{"compound": "V_O in a-InGaZnO4 (cooling rate 3 K/ps)", "system": "168-atom sample no. 2", "method": "r2SCAN + transition-state theory", "remark": "a learned potential made the glass; not checked against measurements; corrected for the glass's own relaxation", "Ea of defect diffusion in charge state +2, 100–400 °C [eV]": 1.31, "log10 of the Arrhenius prefactor of the diffusivity in cm²/s for charge +2 between 100 and 400 °C": -0.2}
{"compound": "interstitial hydrogen in amorphous indium gallium zinc oxide (In:Ga:Zn = 3:2:1)", "system": "174-atom sample no. 6", "method": "HSE06 (relaxed in HSE06) + transition-state theory with r2SCAN prefactors", "remark": "a learned potential made the glass; the activation energy is too high, to judge by measurements", "Ea of defect diffusion in charge state +1, 100–400 °C [eV]": 1.22, "log10 of the Arrhenius prefactor of the diffusivity in cm²/s for charge +1 between 100 and 400 °C": -1.5}
{"compound": "a-In-Zn-O (In:Zn = 1:5) containing an H_i defect", "system": "150-atom sample no. 2", "method": "HISS + transition-state theory with r2SCAN prefactors", "remark": "a learned potential made the glass; the activation energy is too high, to judge by measurements", "Ea of defect diffusion in charge state +1, 100–400 °C [eV]": 1.29, "log10 of the Arrhenius prefactor of the diffusivity in cm²/s for charge +1 between 100 and 400 °C": -1.5}
{"compound": "interstitial hydrogen in amorphous indium gallium zinc oxide (In:Ga:Zn = 1:3:2)", "system": "168-atom sample no. 4", "method": "DD-PBE0 + transition-state theory with r2SCAN prefactors", "remark": "a learned potential made the glass; the activation energy is too high, to judge by measurements", "Ea of defect diffusion in charge state +1, 100–400 °C [eV]": 1.26, "log10 of the Arrhenius prefactor of the diffusivity in cm²/s for charge +1 between 100 and 400 °C": -1.4}